Computed values

formula; space group; method; K0 [GPa]
ThMoB4; Cmmm; r2SCAN; 225
ruthenium niobium oxide RuNbO4; Cmmm, #65; MACE-MPA-0 (machine-learned potential); 203